DFT results

harmonic transition-state theory on rev-vdW-DF2 run on reaction Rh(Me-amd)(CO)2* → Rh(Me-amd)(CO)* + CO* on Rh(111) precovered with 10.2 Si per nm², 1.57 nm² cell, Me-amd: N,N'-dimethylacetamidinate (remark: this method missed its lab check on clean surfaces' barriers; the surface itself rearranges; the barrier may be too high, as the path starts above the reactants' lowest state; may be too fast, as any rise to the separated fragments isn't counted) finished: log10 of the rate constant of the forward reaction in s⁻¹ at 200 °C = 2.7, log10 of the rate constant of the forward reaction in s⁻¹ at 300 °C = 4.4, log10 of the rate constant of the forward reaction in s⁻¹ at 400 °C = 5.6
harmonic transition-state theory on RPBE//rev-vdW-DF2 run on CF3C(O)O(ads) → CF3CO(ads) + O(ads) on the Ir(100) surface finished: log10 of the rate constant of the forward reaction in s⁻¹ at 200 °C = 2.7, log10 of the rate constant of the forward reaction in s⁻¹ at 300 °C = 4.4, log10 of the rate constant of the forward reaction in s⁻¹ at 400 °C = 5.6, log10 kb (s⁻¹ per site, unit coverages) at 300 °C = 7.0
harmonic transition-state theory on rev-vdW-DF2 run on adsorbed H2O → adsorbed OH + adsorbed H on Ru(0001) bearing 1.9 adsorbed chd per nm², 1.59 nm² cell, chd: 1,3-cyclohexadiene (remark: this method missed its lab check on clean surfaces' barriers) finished: log10 of the rate constant of the forward reaction in s⁻¹ at 200 °C = 8.2, log10 of the rate constant of the forward reaction in s⁻¹ at 300 °C = 9.0, log10 of the rate constant of the forward reaction in s⁻¹ at 400 °C = 9.6, log10 kb (s⁻¹ per site, unit coverages) at 300 °C = 3.5
harmonic transition-state theory on RPBE//rev-vdW-DF2 run on the reaction IrCl(CO)3* → Ir(CO)3* + Cl* on Si-terminated IrSi(011) (axes b < a < c) precovered with 7.6 Cl per nm², 1.57 nm² cell (remark: a bond is so stretched that an adsorbate may be little more than its pieces; the layer rearranges into a higher form than its reference, and a lower one may exist; an adsorbed state may be short-lived; it may split as it lands; the barrier may be far too high, as the path may not begin at the reactant's lowest pose; may be too fast, as any rise to the separated fragments isn't counted; the reactant is unbound in this method, so this means little) finished: log10 of the rate constant of the forward reaction in s⁻¹ at 200 °C = 2.1, log10 of the rate constant of the forward reaction in s⁻¹ at 300 °C = 3.9, log10 of the rate constant of the forward reaction in s⁻¹ at 400 °C = 5.2
harmonic transition-state theory on r²SCAN+rVV10//rev-vdW-DF2 run on Hf(NH3)Cl3(ads) → Hf(NH2)Cl3(ads) + H(ads) on HfN(100) with mixed Hf/N termination (remark: the same calculation in rev-vdW-DF2 missed its lab check on barriers; the barrier may be too low, as DFT didn't follow the whole path) finished: log10 of the rate constant of the forward reaction in s⁻¹ at 200 °C = 11.1, log10 of the rate constant of the forward reaction in s⁻¹ at 300 °C = 11.3, log10 of the rate constant of the forward reaction in s⁻¹ at 400 °C = 11.4, log10 kb (s⁻¹ per site, unit coverages) at 300 °C = -5.9
harmonic transition-state theory on RPBE//rev-vdW-DF2 run on CH2CHCH2 + O → CH2CCH2 + OH reaction with all species adsorbed on Pt(111) finished: log10 of the site-normalized forward rate constant in s⁻¹ at unit coverages, 200 °C = -2.7, log10 of the site-normalized forward rate constant in s⁻¹ at unit coverages, 300 °C = 0.1, log10 of the site-normalized forward rate constant in s⁻¹ at unit coverages, 400 °C = 2.1, log10 kb (s⁻¹ per site, unit coverages) at 300 °C = 1.3
harmonic transition-state theory on r²SCAN+rVV10//rev-vdW-DF2 run on reaction NiCpN* → NiN* + (Cp)* on Al-terminated NiAl(100) (remark: the same calculation in rev-vdW-DF2 missed its lab check on barriers; no saddle, and the path may rise further) finished: log10 of the rate constant of the forward reaction in s⁻¹ at 200 °C = 9.4, log10 of the rate constant of the forward reaction in s⁻¹ at 300 °C = 10.0, log10 of the rate constant of the forward reaction in s⁻¹ at 400 °C = 10.5, log10 kb (s⁻¹ per site, unit coverages) at 300 °C = 7.5
harmonic transition-state theory on r²SCAN+rVV10//rev-vdW-DF2 run on Al–Cl scission in adsorbed Al(N(CH3)2)2Cl yielding surface-bound Al(N(CH3)2)2 and Cl fragments on Al/Ru-terminated RuAl(110) (remark: the same calculation in rev-vdW-DF2 missed its lab check on barriers; the slab's lower magnetic state isn't used) finished: log10 of the rate constant of the forward reaction in s⁻¹ at 200 °C = 9.0, log10 of the rate constant of the forward reaction in s⁻¹ at 300 °C = 9.8, log10 of the rate constant of the forward reaction in s⁻¹ at 400 °C = 10.2, log10 kb (s⁻¹ per site, unit coverages) at 300 °C = 13.1, log10 of the reactive sticking coefficient at 300 °C = 0.0
harmonic transition-state theory on RPBE//rev-vdW-DF2 run on Si2Cl6* dissociation to 2 SiCl3* on Si-terminated C54-phase TiSi2(111) with a CH3 coverage of 8.8 nm⁻², A = 1.36 nm² (remark: the surface itself rearranges; the layer rearranges into a higher form than its reference, and a lower one may exist; may include a further rebuilding of the surface; only an estimate, as no saddle converged; may be too fast, as any rise to the separated fragments isn't counted; the reactant is unbound in this method, so this means little) finished: log10 of the rate constant of the forward reaction in s⁻¹ at 200 °C = -61.9, log10 of the rate constant of the forward reaction in s⁻¹ at 300 °C = -49.1, log10 of the rate constant of the forward reaction in s⁻¹ at 400 °C = -40.1
harmonic transition-state theory on r²SCAN+rVV10//rev-vdW-DF2 run on reaction Mo(PhMe)2* → Mo(PhMe)* + PhMe* on Mo(110) precovered with 9.1 H per nm², A = 1.75 nm² (remark: the same calculation in rev-vdW-DF2 missed its lab check on clean surfaces' barriers; the path may rise further; only an estimate, as no saddle converged; may be too fast, as any rise to the separated fragments isn't counted) finished: log10 of the rate constant of the forward reaction in s⁻¹ at 200 °C = 4.7, log10 of the rate constant of the forward reaction in s⁻¹ at 300 °C = 5.9, log10 of the rate constant of the forward reaction in s⁻¹ at 400 °C = 6.8
harmonic transition-state theory on r²SCAN+rVV10//rev-vdW-DF2 run on elementary step MoBr4* → MoBr3* + Br* on the Si termination of tetragonal MoSi2(112) at 5.6 nm⁻² I precoverage, A = 1.24 nm² (remark: the same calculation in rev-vdW-DF2 missed its lab check on clean surfaces' barriers; the surface itself rearranges; the layer rearranges into a higher form than its reference, and a lower one may exist; the search may have missed a lower arrangement of the layer; may be too fast, as any rise to the separated fragments isn't counted) finished: log10 of the rate constant of the forward reaction in s⁻¹ at 200 °C = 0.2, log10 of the rate constant of the forward reaction in s⁻¹ at 300 °C = 2.3, log10 of the rate constant of the forward reaction in s⁻¹ at 400 °C = 3.8, log₁₀ of the reaction probability per gas-surface collision at 300 °C, without blocking by the layer = -15.9
harmonic transition-state theory on rev-vdW-DF2 run on SiH3CH3* dissociation into SiH2CH3* and H* on Si-terminated NbSi2(10-12) with 5.2 preadsorbed I atoms per nm², A = 1.53 nm² (remark: this method missed its lab check on clean surfaces' barriers; the surface itself rearranges; an adsorbed state may be short-lived; the layer rearranges into a higher form than its reference, and a lower one may exist) finished: log10 of the rate constant of the forward reaction in s⁻¹ at 200 °C = 10.8, log10 of the rate constant of the forward reaction in s⁻¹ at 300 °C = 10.8, log10 of the rate constant of the forward reaction in s⁻¹ at 400 °C = 10.8
harmonic transition-state theory on rev-vdW-DF2 run on elementary step AlH(CH3)Cl* + * → AlHCl* + CH3* on Al-terminated Ni2Al3(10-11) (remark: this method missed its lab check on barriers) finished: log10 of the rate constant of the forward reaction in s⁻¹ at 200 °C = 3.8, log10 of the rate constant of the forward reaction in s⁻¹ at 300 °C = 5.3, log10 of the rate constant of the forward reaction in s⁻¹ at 400 °C = 6.4, log10 kb (s⁻¹ per site, unit coverages) at 300 °C = 5.5, log10 of the reactive sticking coefficient at 300 °C = 0.0
harmonic transition-state theory on RPBE//rev-vdW-DF2 run on reaction TaH(NH2)Cp2* → TaHCp2(NH)* + H* on N-terminated ε-TaN(10-11) (remark: an adsorbate's ring lies on the surface, and has nearly left its metal) finished: log10 of the rate constant of the forward reaction in s⁻¹ at 200 °C = 11.8, log10 of the rate constant of the forward reaction in s⁻¹ at 300 °C = 12.0, log10 of the rate constant of the forward reaction in s⁻¹ at 400 °C = 12.2
harmonic transition-state theory on rev-vdW-DF2 run on the reaction SiF2I2* → SiF2I* + I* on Co/Si-terminated CoSi2(110) (remark: this method missed its lab check on barriers) finished: log10 of the rate constant of the forward reaction in s⁻¹ at 200 °C = 11.1, log10 of the rate constant of the forward reaction in s⁻¹ at 300 °C = 11.3, log10 of the rate constant of the forward reaction in s⁻¹ at 400 °C = 11.5, log10 kb (s⁻¹ per site, unit coverages) at 300 °C = -2.2, log10 of the reactive sticking coefficient at 300 °C = 0.0